We ran optB86b-vdW on Ti8Ni2AgPd (space group I4/mmm) (remark: doubtful: it includes the strain energy of another functional's geometry) and found that its formation energy referenced to the P4/mmm phases of Ti₄NiPd and Ti₄NiAg is 8.250 meV per atom.